DFT results

With r²SCAN, we obtain for NbTi3Si2Ge2 (Pmmm) a density of states N(E) averaged over approximately E_F ± 0.2 eV of 0.548 states/eV per atom.